Calculated properties

compound  symmetry  case  measured  theory  result
ordered Mg0.5Cd0.5Te  #160  vanadium substitutional on cadmium, +0.75% biaxial strain in the (0001) plane (cubic {111}), 25% V substitution  -  TASK  total magnetization of the cell 3 Bohr magnetons; maximum local spin moment 2.657 Bohr magnetons
MgTiO3  #12  neutral oxygen vacancy (V_O) (3-fold site), cell size N_atoms = 30  -  BLYP  total magnetization of the cell 2 Bohr magnetons; maximum local spin moment 0.742 Bohr magnetons
Ga3Te2Se  #12  -  -  PET-OMAD-S+D3(BJ) (machine-learned potential)  volume 26.2 Å^3/atom
La3InN  #123  -1.2% biaxial strain in the (001) plane  -  rSCAN  DOS within ~0.4 eV of EF 0.472 states/eV per atom
GaAlO3  #155  -  -  DFT (PBEsol)  volume 9.1 Å^3/atom
Ga6AlP2As5  R3m  -  -  DFT (r2SCAN)  heat of formation -0.49 eV per atom
bcc Fe  #229  -  ordered moment = 2.175 μB (α, for Fe, 300 K, spin moment)  DFT (r2SCAN)  DOS within ~0.4 eV of EF 0.774 states/eV per atom; near-EF spin polarization -65.19 %; maximum local spin moment 2.719 Bohr magnetons
AlGa2P3  Cmc21  (100) surface, 5.8 Å film  -  rSCAN  electron affinity χ 4.55 eV